Crystal & Case & Functional & Remark & Quadrupole coupling constant C_Q of ¹¹⁵In [MHz] & EFG asymmetry parameter η \\
\hline
amorphous phase of InGaZnO4 (3 K/ps quench) & In atom (bonded to 5 O; to 6 O without the defect; 2.52 Å from the defect) at an O vacancy (charge +2; the missing O was bonded to 2 In and 2 Ga; nearest metals Ga at 2.0 Å, Ga at 2.3 Å, In at 2.5 Å, In at 2.5 Å and Ga at 3.0 Å) & DFT (r2SCAN) & such values missed their lab check, which had only other elements; a learned potential made the glass & 93 & 0.61 \\